{"formula": "Ir2LaGeSi", "sg": "#107", "xc": "PBEsol+SOC", "unscreened plasma energy ħω_pl [eV]": 3.8, "rms Fermi velocity √⟨v_F²⟩ [×10⁶ m/s]": 0.51, "density of states at the Fermi level for both spins [per eV per atom]": 0.39, "electron-phonon coupling strength": 0.30, "λ_tr": 0.30, "phonon energy ħω where cumulative λ_tr(ω) reaches λ_tr/2 [meV]": 14}
{"formula": "La2Ni4GeP3", "sg": "P-4m2", "xc": "r2SCAN", "unscreened plasma energy ħω_pl [eV]": 3.7, "rms Fermi velocity √⟨v_F²⟩ [×10⁶ m/s]": 0.39, "Allen–Dynes logarithmically averaged phonon energy [meV]": 14, "coupling-weighted RMS phonon energy [meV]": 19, "EPC constant λ × second moment of the phonon energy ⟨ω²⟩ [meV²]": 230, "phonon energy ħω where cumulative λ(ω) reaches λ/2 [meV]": 13}
{"formula": "Y5P4S", "sg": "#87", "xc": "r2SCAN", "unscreened plasma energy ħω_pl [eV]": 3.6, "rms Fermi velocity √⟨v_F²⟩ [×10⁶ m/s]": 0.80, "density of states at the Fermi level for both spins [per eV per atom]": 0.18, "electron-phonon coupling strength": 0.16, "λ_tr": 0.20, "phonon energy ħω where cumulative λ_tr(ω) reaches λ_tr/2 [meV]": 29}
{"formula": "SnGaNb4C2", "sg": "#187", "xc": "r2SCAN", "unscreened plasma energy ħω_pl [eV]": 4.8, "rms Fermi velocity √⟨v_F²⟩ [×10⁶ m/s]": 0.54, "Allen–Dynes logarithmically averaged phonon energy [meV]": 23, "coupling-weighted RMS phonon energy [meV]": 34, "EPC constant λ × second moment of the phonon energy ⟨ω²⟩ [meV²]": 710, "phonon energy ħω where cumulative λ(ω) reaches λ/2 [meV]": 22}